HSE06 on r2SCAN geometries predicts that an O atom (bonded to 2 In, 1 Ga and 1 Zn at 1.86 to 2.56 Å) in low-density a-InGaZnO$_{4}$ model with ρ = 4.75 g·cm⁻³ (defect-free, quenched sample 3) (remark: such values missed their lab check; a learned potential made the glass; the sign means little, as η is near 1) has a C_Q(¹⁷O) of -3.24 MHz.